Computed values

DFT (r2SCAN) gives CaF2-type nickel disilicide a density of 4.89 g/cm³, an energy above competing phases of -30 meV/atom, a cohesive energy of 5.01 eV/atom and a states at Fermi level of 0.27 per eV per atom. In the lab, it shows a density of 4.84 g/cm³ (C1 (CaF2 type)).